DFT results

MgRu2O6 (P4_2/mnm) by r²SCAN -> enthalpy of formation -1.53 eV atom⁻¹
sinoite (disilicon dinitride oxide) by derived from the Bethe-Salpeter equation (on r²SCAN's bands, from G0W0's gap), with any spin-orbit correction -> lowest bright exciton energy (incl. any SOC shift) 7.14 eV